Simulation summary

HSE run on Li12PtMo5O24 [P1] finished: atomic volume = 13 A^3/atom